crystal	method	remark	reaction barrier measured from the adsorbed reactant [eV]	apparent activation barrier, referenced to the gas-phase reactant [eV]
*C2H6 → *C2H5 + *H over Mo(110)	rev-vdW-DF2	this method missed its lab check	0.65	0.40